DFT results

At the r2SCAN+U level, Mg14CoVO16 (P4/mmm) shows a NN Mg–O separation of 2.07 Å, a NN Co–O separation of 2.11 Å and a NN V–O separation of 2.11 Å.